PET-OMat-S (machine-learned potential) predicts that MoNb$_2$V (space group F$\bar{4}$3m, cubic) has a lowest Γ-point phonon frequency excluding acoustic modes (imaginary reported as negative) of 177.0 1/cm.